Calculated properties

PET-OMAD-S (machine-learned potential) predicts that Si5Ge2C (P-42m) has a shear modulus (Hill average) of 49.73 GPa, a Young's modulus (Hill average) of 128.3 GPa, an energy of mixing from Si5Ge3 and Si5C3 in the P-43m structure of 105.2 meV/atom, a Poisson's ratio (Hill average) of 0.290, a Vickers hardness (empirical estimate) of 7.510 GPa and a longitudinal speed of sound in a polycrystal of 6.927 km/s.
DFT-PBEsol gives a neutral Fe vacancy (site 1 of 2) in Fe2Pt3Ni3 (Pmm2) (32-atom cell) a density of states within about 0.4 eV of the Fermi level of 0.899 states/eV per atom, a spin polarisation near the Fermi level of -38.17 %, a net spin moment of the cell of 34.41 μB and a largest spin moment on one atom of 3.045 μB.
DFT-PBEsol gives a neutral Ga-on-As antisite in CuAu-I ordered InGaAs2 (P-4m2) (32-atom cell) a mean outward shift of the defect site's first shell of neighbours of -0.026 Å and a largest shift of a host atom of 0.193 Å.
DFT (LDA) gives the (001) surface plane of fcc Ag (film 6.2 angstroms in thickness) a calculated band gap of 0.0 eV. Measurements on bulk Ag (Fm-3m) find a band gap of 0 eV (a metal, no gap).
rev-vdW-DF2 gives a two-dimensional crystal of Ta2PdS6 (C2/m) (1 monolayer) a formation energy of -0.9 eV/atom.
SevenNet-l3i5 (machine-learned potential) predicts that the (001) surface of BaNi2As2 (C2/m) (3.9 Å film) has a surface energy of 0.7 J/m2.
DFT-r2SCAN gives ScGa3O6 (R-3) (remark: doubtful: it includes the strain energy of another functional's geometry) a formation energy of -2.4 eV/atom.
DFT (LDA) gives the (11-20) surface plane of ZnSiSe3 (R3c) (film 9.7 angstroms in thickness) (remark: doubtful: the cells may differ in a second way, such as a distortion that only some of them made, so their differences needn't come from the stated change) an electron affinity of 4.0 eV.
DFT (LDA) gives a neutral Mg vacancy defect in NaMgAs (P4/nmm) (relative to the pure elements, supercell of 48 atoms) (remark: doubtful: it includes the strain energy of another functional's geometry) a formation energy of 3.1 eV.
DFT-PBEsol predicts that Ge substituting for In in Cs2AgInCl6 double perovskite (Fm-3m) (1 in 4) has a lattice constant a of 10.34 Å, a mean distance from the doped site to its 6 nearest neighbours of 2.493 Å and a change in volume per atom of -1.260 %.
DFT-PBEsol predicts that the (110) surface plane of Hf4NbC5 (I4/mmm) (film 4.6 angstroms in thickness) has a calculated band gap of 0.0 eV.
DFT-PBE gives the (001) surface of rock-salt LaS (Fm-3m) (8.7 Å film) (remark: doubtful: it includes the strain energy of another functional's geometry) a surface energy of 0.5 J/m2.
SCAN predicts that the (010) surface of Ga2AlPAs2 (Cm) (4.0 Å film) has an electron affinity of 3.7 eV.
DFT (LDA) gives the (001) surface plane of B1 ScN (film 15.8 angstroms in thickness) a work function of 3.8 eV.
DFT-PBE predicts that the (11-20) surface plane of WC-type WN (film 7.2 angstroms in thickness) has a surface energy of 1.8 J/m2.
mBJ predicts that Ba2SrTi3O9 (P4mm) has a calculated widest gap near the Fermi level of 2.798 eV and a calculated gap between filled and empty levels of 2.798 eV.